First-principles data

[GGA-PBEsol] ScC2 in C2/m: mean distance from the Sc site to its 9 nearest neighbours = 2.452 Å